Computed values

When splitting of chemisorbed CH2C(CH2)NH2 into adsorbed CH2C(CH2)NH and a hydrogen adatom on Al-terminated θ-CuAl2(001) is calculated with r²SCAN+rVV10//rev-vdW-DF2 (remark: not checked against measurements; the surface itself rearranges), the ΔE_r (each adsorbed species calculated separately) is -0.77 eV.